First-principles data

yttrium copper telluride (Y5CuTe4) (space group I4/m, #87); r²SCAN+rVV10; total magnetic moment per atom: 0.00 μB per atom
ScAsTe (space group P4/nmm); optB86b-vdW; total magnetic moment per atom: 0.00 μB per atom
MgNi3P2 (space group C2/m); PBEsol; total magnetic moment per atom: 0.00 μB per atom
osmium sulfide (OsS2) (space group Pnnm, #58); r2SCAN; total magnetic moment per atom: 0.00 μB per atom
strontium iridium vanadium oxide (Sr16IrV7O32) (space group P4/mmm, #123); r²SCAN+U; total magnetic moment per atom: 0.04 μB per atom
AgCuZnGeTe4 (space group I-4); r2SCAN; total magnetic moment per atom: 0.00 μB per atom
AgAlTeSe (space group I212121); r²SCAN+rVV10; total magnetic moment per atom: 0.00 μB per atom
Hg2GeTe4 (space group I-4); r²SCANh; total magnetic moment per atom: 0.00 μB per atom
Li5Mg (space group Amm2); r²SCAN+rVV10; total magnetic moment per atom: 0.00 μB per atom
Ni2Pd intermetallic (space group I4/mmm, #139); r2SCAN; total magnetic moment per atom: 0.61 μB per atom
lithium bismuth oxide (LiBiO3) (space group Pccn, #56); r2SCAN; total magnetic moment per atom: 0.00 μB per atom
BeCdGe2Sb4 (space group I-4, #82); r2SCAN; total magnetic moment per atom: 0.00 μB per atom